DFT results

Compound  Symmetry  System  experiment  Theory  Remark  Result
trigonal TiSnTaS6  P3m1  uniaxial strain ε = +0.5% along [11-20]  -  optB88-vdW  -  density of states within about 0.2 eV of the Fermi energy 0.313 states/eV per atom; E_strained − E_unstrained 0.248 meV/atom; tension-positive uniaxial stress 0.650 GPa
fcc copper  -  -  shear modulus = 46 GPa (298 K, annealed), Young's modulus = 120 GPa (hard drawn), C11 = 168.4 GPa (fcc), C12 = 121.4 GPa (fcc)  PBEsol  -  density of states within about 0.2 eV of the Fermi energy 0.296 states/eV per atom; avg. Fermi velocity vF 10.96 10⁵ m/s; shear modulus (VRH average) 58.58 GPa; isotropic Young's modulus in the Voigt–Reuss–Hill (VRH) scheme 157.1 GPa; second-order elastic constant C11 204.4 GPa; second-order elastic constant C12 144.6 GPa
rhombohedral Hf4Co2Cu  R-3m  -  -  optB88-vdW  -  density of states within about 0.2 eV of the Fermi energy 1.031 states/eV per atom
trigonal VPt4Si5  P3m1  ε_biax = +0.8% in the (0001) plane  -  r2SCAN+SOC  -  density of states within about 0.2 eV of the Fermi energy 0.339 states/eV per atom; E_strained − E_unstrained 1.971 meV/atom; mean in-plane stress σ∥ (positive = tensile) 2.497 GPa
rhombohedral Sc4RuPd2Zn  R-3m  -  -  r2SCAN+rVV10  -  density of states within about 0.2 eV of the Fermi energy 0.514 states/eV per atom
hexagonal Pt2Sn  P6_3/mmc  -  -  PBEsol  -  density of states within about 0.2 eV of the Fermi energy 0.432 states/eV per atom
hexagonal SrAg4Zn  P-6m2  -  -  LDA  doubtful  density of states within about 0.2 eV of the Fermi energy 0.455 states/eV per atom
Au6InGe  I4/mmm  -  -  BEEF-vdW  -  density of states within about 0.2 eV of the Fermi energy 0.332 states/eV per atom
PbWS2Se2  C2/m  -  -  r2SCAN  -  density of states within about 0.2 eV of the Fermi energy 0.383 states/eV per atom
In4Bi  P-3m1  -  -  LDA  -  density of states within about 0.2 eV of the Fermi energy 0.394 states/eV per atom
monoclinic La3Cu2Li4  C2/m  -  -  HSE12  -  density of states within about 0.2 eV of the Fermi energy 0.527 states/eV per atom
tetragonal Nd2FeCoO6  P4/mmm  pressure: 5 GPa  -  PBEsol  doubtful: the cells may be in different spin or electronic states, so their differences needn't come from the stated change  density of states within about 0.2 eV of the Fermi energy 1.996 states/eV per atom; DOS spin polarization near EF 57.75 %
tetragonal TiW2Al5  P4/mmm  uniaxial strain ε = -0.5% along [110]  -  r2SCAN  -  density of states within about 0.2 eV of the Fermi energy 0.525 states/eV per atom; E_strained − E_unstrained 0.354 meV/atom; tension-positive uniaxial stress -1.363 GPa
Au4Ag2Cd3  C2/m  -1.6% biaxial strain in the (010) plane  -  HSE06  -  density of states within about 0.2 eV of the Fermi energy 0.253 states/eV per atom
trigonal Ir3Ni2Cu  P3m1  -  -  r2SCAN  -  density of states within about 0.2 eV of the Fermi energy 1.258 states/eV per atom
tetragonal MoRu2Ni  P4/mmm  -  -  AM05  -  density of states within about 0.2 eV of the Fermi energy 0.683 states/eV per atom; avg. Fermi velocity vF 4.509 10⁵ m/s